Simulation summary

Within r²SCAN, delafossite YCuO2 in No. 166 is found to have a calculated band-gap energy of 2.94 eV. In experiments on YCuO2 (phase not stated), the optical gap is 3.5 eV. Within r²SCAN+rVV10, a (131)-oriented C2 Cr2 V1 surface in No. 63 is found to have a surface formation energy of 2.76 J/m². Within r²SCAN+rVV10, a (11-20)-oriented Mg3 Pd4 Sb1 surface in No. 166 is found to have an E_vac − E_F of 4.32 eV. O12 Os1 Y6 in No. 148 was studied in r²SCAN, where its ρ_calc equals 5.94 g cm⁻³, its ΔE vs. competing phases equals -17 meV/atom and its cohesion energy equals 6.85 eV per atom. BiSc6S4 in Cmcm was studied in r²SCAN, where its V/N equals 19.7 A^3/atom. An oxygen interstitial (O_i) in orthorhombic Ta3N5 was studied in the study of a defect (r²SCAN, against HSE06's band edges), where its defect formation energy E_f (E_F at midgap, most favorable chemical potentials) equals 3.06 eV and its formation energy of the interstitial with the Fermi level at midgap, referenced to the pure element equals -0.76 eV. O7 Ta2 Zn2 in No. 12 was studied in r²SCAN+rVV10, where its ρ_calc equals 6.88 g cm⁻³, its ΔE vs. competing phases equals 124 meV/atom and its cohesion energy equals 6.14 eV per atom. Within r²SCAN+rVV10, CsAgHfSe3 in P21/m is found to have a magnetic moment of 0.00 Bohr magnetons per atom. Within spin-polarised G0W0 from r²SCAN, O12 Re1 Sc6 in No. 148 (start: r²SCAN) is found to have an energy of the lowest unoccupied d state above the CBM (G0W0 from r2SCAN) of 0.00 eV. Ga1 Ru3 in No. 123 was studied in r²SCAN, where its magnetic moment equals 0.00 Bohr magnetons per atom. Within r²SCAN+U+rVV10, Ge1 Ni1 O6 Te1 in No. 102 is found to have a magnetic moment of 0.00 Bohr magnetons per atom. Within r²SCAN, a (010)-oriented Ti5 V1 surface in No. 38 (remark: on (010), next to Ti) is found to have a ΔE‡_diss(CH4*, r²SCAN) of 0.61 eV, a r2SCAN CH4(g) dissociative chemisorption barrier of 0.52 eV and a TS energy for CH4 bond scission calculated with the r2SCAN meta-GGA of 0.52 eV. Within r²SCAN, SrNiGe in Pnma is found to have a G of 29 GPa and a Young's modulus E of 73 GPa. As1 Bi1 Se3 in No. 62 was studied in HSE06+D3, where its magnetic moment equals 0.00 Bohr magnetons per atom. gamma-Ti3O5 was studied in r²SCAN+U, where its ρ_calc equals 4.26 g cm⁻³ and its ΔE vs. competing phases equals 14 meV/atom. In experiments on it, the density is 4.35 g/cm³ (γ, monoclinic, X-ray density). Within r²SCAN+rVV10, scheelite-type HfSiO4 in No. 88 is found to have a ΔE_f of -3.45 eV per atom. Experimentally, HfSiO4 (hafnon (zircon structure), I41/amd) has a formation enthalpy of -2050.6 kJ/mol (298 K, drop solution calorimetry). O13 P4 Pb3 in No. 2 was studied in HSE, where its calculated band-gap energy equals 5.41 eV. Bi3 Nb1 O7 in No. 20 was studied in a fit to the RPA's screening (on r²SCAN's bands), where its inverse range of the dielectric screening equals 1.32 Å⁻¹. Within r²SCAN, against HSE06's band edges, an iron interstitial (Fe_i) in Ba1 Mg1 O2 in No. 152 is found to have a defect donor level below the conduction band edge of 0.67 eV and a deepest defect level measured from the nearest band edge of 1.92 eV. perovskite BaSnO3 was studied in r²SCAN+rVV10, where its ρ_calc equals 7.23 g cm⁻³, its ΔE vs. competing phases equals -41 meV/atom and its cohesion energy equals 5.41 eV per atom. As measured, BaSnO3 (Pm-3m) has a density of 7.24 g/cm³. a (103)-oriented Hf1 In3 Mg2 surface in No. 123 was studied in r²SCAN, where its E_vac − E_F equals 3.96 eV. Within the study of doping limits (r²SCAN, against HSE06's band edges), Au2 P4 Sr1 in No. 70 is found to have an n-type doping limit below the conduction band minimum of -0.32 eV. Within r²SCAN, a (20-21)-oriented Fe3 Ga1 Sn2 surface in No. 191 is found to have a surface formation energy of 1.27 J/m². The (10-17) surface of LiBiGe3Te5 in R3m was studied in r²SCAN, where its surface formation energy equals 0.26 J/m².